Compound	Symmetry	System	Method	Vacuum work function [eV]
Zr3C2N	-	(10-10) slab, approximately 8 Å thick, {211} in cubic notation, with boron replacing the outermost carbon	DFT (PBEsol)	3.96
FeCoPt	P-6m2	(11-20) surface, 4.1 Å film	rev-vdW-DF2+SOC	5.06
WPd3	-	(100) slab, t_film ≈ 9 Å, surface ∥ parent {0001}_hex, Ni replacing the outermost Pd	HSE06 hybrid DFT	4.99
TaAs2	I4/mmm	(101) slab, d_slab = 9.5 Å	HSE06 hybrid DFT	4.89
Mg2PdBi	P4/mmm	(110) slab, d_slab = 7.0 Å	DFT (PBEsol)	3.97
RuIr2NiAl4	P4mm	(110) slab, d_slab = 6.3 Å	HSE06 hybrid DFT	4.92
IrRhCoCu	P3m1	(11-20) surface, 6.6 Å film	optB88-vdW	4.49
Sc3AgAl3Ge2	P-62m	(10-10) slab, d_slab = 11.7 Å	vdW-DF3-opt2	3.58
Pt5PdCu6	P2/m	(001) slab, d_slab = 19.5 Å	r2SCAN+D3(BJ)-ATM	5.29
CaPt6B2	P6/mmm	(10-11) surface, 7.2 Å film	r2SCAN meta-GGA	4.97
Ba3SnCl2	Immm	(010) slab, d_slab = 9.9 Å	DFT (PBEsol)	2.38
HfZrCSi	-	(110) slab, with a thickness of about 12 Å, orientation given in the ordered crystal's own axes	r2SCAN meta-GGA	4.65